{"formula": "monoclinic HfO2", "sg": "P21/c", "case": "Ta on Hf's site next to interstitial N, charge +1, spin 1/2, about C1 symmetry, nucleus: O with 3 Hf at 2.05 to 2.08 Å, 3.16 Å from the atom with the most spin", "xc": "DFT-HSE06", "remark": "this charge is never the stable one", "a_iso(¹⁷O) [MHz]": -10.6, "A_dip(¹⁷O) (A∥ = A_iso + 2A_dip) [MHz]": -6.18, "nuclear quadrupole coupling constant of ¹⁷O [MHz]": -1.22, "asymmetry parameter η": 0.74, "atomic spin population (Voronoi partitioning) [electrons]": 0.033, "integrated s spin density inside the atomic PAW sphere [electrons]": 0.001}